Calculated properties

r²SCAN run on tetragonal Ga8RuZr2 in P4/mmm finished: lattice constant a = 4.154 Å, lattice constant c = 10.81 Å
HSE run on trigonal Cs3As2Cl9 in P-3m1, K substituting for Cs (K_{Cs}) (site 2 of 2), dopant: K, 11.1% finished: lattice constant a = 7.562 Å, lattice constant c = 9.101 Å, mean distance from the doped site to its 12 nearest neighbours = 3.722 Å, change in volume per atom = -0.772 %
r²SCAN run on tetragonal ordered Hg0.5Zn0.5Se in I-42d finished: lattice constant a = 5.947 Å, lattice constant c = 11.69 Å
r²SCAN run on SnGeSi6 in P3m1 finished: lattice constant a = 3.945 Å, lattice constant c = 13.10 Å
r²SCAN run on cubic AlPd in P213, Li substituting for Pd (Li_{Pd}), site fraction 1/16 finished: lattice constant a = 4.867 Å, mean distance from the doped site to its 13 nearest neighbours = 2.789 Å, change in volume per atom = 0.121 %
r²SCAN run on monoclinic AlInSc4N6 in P2/m, Cd substituting for Al (Cd_{Al}), site fraction 1/4 finished: lattice constant a = 5.527 Å, lattice constant b = 3.191 Å, lattice constant c = 7.693 Å, mean distance from the doped site to its 6 nearest neighbours = 2.363 Å, change in volume per atom = 1.861 %
r²SCAN run on monoclinic V2TiBaO8 in C2/m, P substituting for O (P_{O}) (site 1 of 3), site fraction 1/32 finished: lattice constant a = 8.784 Å, lattice constant b = 5.594 Å, lattice constant c = 7.588 Å, change in volume per atom = 1.107 %
r²SCAN run on tetragonal CuPtMg4 in I422 finished: lattice constant a = 6.404 Å, lattice constant c = 5.310 Å
r²SCAN run on tetragonal PdMgSrGe2 in I-4m2, Cd substituting for Pd (Cd_{Pd}), site fraction 1/5 finished: lattice constant a = 4.348 Å, lattice constant c = 11.24 Å, mean distance from the doped site to its 4 nearest neighbours = 2.778 Å, change in volume per atom = 2.161 %
r²SCAN run on orthorhombic Sn2InAu4 in Pbam finished: lattice constant a = 7.654 Å, lattice constant b = 10.32 Å, lattice constant c = 4.039 Å
r²SCAN run on tetragonal Sn4Rh4Ba3 in I-42m, Al substituting for Sn (Al_{Sn}), site fraction 1/12 finished: lattice constant a = 8.238 Å, lattice constant c = 8.237 Å, mean distance from the doped site to its 4 nearest neighbours = 2.571 Å, change in volume per atom = -0.845 %
r²SCAN run on hexagonal Al3CuTi2 in P63/mmc finished: lattice constant a = 5.154 Å, lattice constant c = 7.874 Å
r²SCAN run on trigonal Al6As5Sb in P3m1, Ti substituting for Al (Ti_{Al}) (site 6 of 6), site fraction 1/24 finished: lattice constant a = 4.080 Å, lattice constant c = 20.00 Å, mean distance from the doped site to its 4 nearest neighbours = 2.520 Å, change in volume per atom = 0.469 %
GGA-PBEsol run on rhombohedral Zn2Co3Nb2 in R-3m finished: lattice constant a = 4.183 Å, lattice constant c = 18.97 Å, density = 8.549 g/cm³, mean distance to the nearest neighbour = 2.435 Å, shortest distance between two atoms = 2.419 Å
r²SCAN run on orthorhombic Ga2In2As3Sb in Fmm2, Si substituting for Sb (Si_{Sb}), site fraction 1/4 finished: lattice constant a = 8.368 Å, lattice constant b = 8.442 Å, lattice constant c = 12.04 Å, mean distance from the doped site to its 4 nearest neighbours = 2.495 Å, change in volume per atom = -1.660 %
GGA-PBEsol run on WO2Cl2 (tungsten dioxydichloride), S substituting for Cl (S_{Cl}) in a sheet, dopant: S, 25% finished: lattice constant a = 3.815 Å, lattice constant b = 7.698 Å, height between the outermost atoms = 4.588 Å, mean distance from the doped site to its nearest neighbour = 2.345 Å, change in area per atom = -0.452 %
r²SCAN run on rhombohedral Al4Ni2IrRu in R-3m finished: lattice constant a = 4.150 Å, lattice constant c = 20.34 Å, density = 8.517 g/cm³, mean distance to the nearest neighbour = 2.530 Å, shortest distance between two atoms = 2.524 Å
GGA-PBEsol run on tetragonal TiSn2O4 in P42/mbc, Mn substituting for Ti (Mn_{Ti}), site fraction 1/4 finished: lattice constant a = 8.420 Å, lattice constant c = 5.871 Å, mean distance from the doped site to its 6 nearest neighbours = 1.917 Å, change in volume per atom = -2.088 %
r²SCAN run on tetragonal SnNi6Hf in P4/mmm, Cd substituting for Sn (Cd_{Sn}), site fraction 1/4 finished: lattice constant a = 3.700 Å, lattice constant c = 7.333 Å, mean distance from the doped site to its 12 nearest neighbours = 2.618 Å, change in volume per atom = -0.066 %
r²SCAN run on tetragonal AgPtSr4 in P4/mmm, Hg substituting for Ag (Hg_{Ag}), site fraction 1/4 finished: lattice constant a = 5.345 Å, lattice constant c = 7.642 Å, mean distance from the doped site to its 8 nearest neighbours = 3.350 Å, change in volume per atom = 0.373 %
r²SCAN run on Sr4Fe4O11 in Cmmm, N substituting for O (site 1 of 3), 1 in 22 (remark: not the ground state) finished: lattice constant a = 7.649 Å, lattice constant b = 10.95 Å, lattice constant c = 5.459 Å, mean distance from the doped site to its 2 nearest neighbours = 1.815 Å, change in volume per atom = -0.200 %
r²SCAN run on monoclinic SnGe5SSe5 in Pm, Te substituting for Se (Te_{Se}) (site 5 of 5), site fraction 1/10 finished: lattice constant a = 6.854 Å, lattice constant b = 3.959 Å, lattice constant c = 10.80 Å, mean distance from the doped site to its 3 nearest neighbours = 2.794 Å, change in volume per atom = 1.738 %
GGA-PBEsol run on Au3SbBi2, slab cut parallel to the (100) plane, t_film ≈ 14 Å, surface ∥ parent {11-20}_hex finished: lattice constant a = 5.531 Å, lattice constant b = 7.780 Å, mean distance to the nearest neighbour = 2.827 Å, height between the outermost atoms = 11.35 Å
GGA-PBEsol run on 4H-CrBaO3 (remark: not the ground state) finished: lattice constant a = 5.599 Å, lattice constant c = 9.157 Å; vs measured: a = 5.659, c = 9.359 Å (4H)